Calculated properties

## SiO2/Si0.5Ge0.5(001) interface with the Si0.5Ge0.5 strained to Si, Si dangling bond (backed by two Si and one Ge, a centre of the Pb family) near the interface, 0.9 Å into the Si0.5Ge0.5 from interface 1, total charge 0, reaction: Si-H + HF → Si-F + H2
RPBE results
remark: one path at one site in one model; the products have a lower arrangement; not checked against measurements
E_final − [E(isolated neutral passivated site) + E(HF, gas)]: -0.26 eV